DFT results

Within PBEsol on r2SCAN+rVV10 geometries, an isolated TiO₂(001) slab of 2 cation planes built from the α-PbO₂-like Pbcn phase (indices in the a, b, c = 4.5, 5.5, 4.9 Å setting, adsorbate-free) (remark: not checked against measurements; these methods wrongly put other TiO2 phases below rutile) is found to have an energy of the crystal that it was cut from relative to the bulk rutile (P42/mnm) phase of -23.0 meV per cation.